PBEsol on r2SCAN geometries run on RhSi (rhodium silicide) (Pnma), vacancy-mediated Ir diffusion, starting from Ir on Si's site and a vacancy of Si, whose lowest pair has Ir moved to Rh's site, axes b < a < c (remark: the same calculation in r2SCAN missed its lab check; may not be converged with the cell's size) finished: E_a for diffusion at constant c_v = 0.24 eV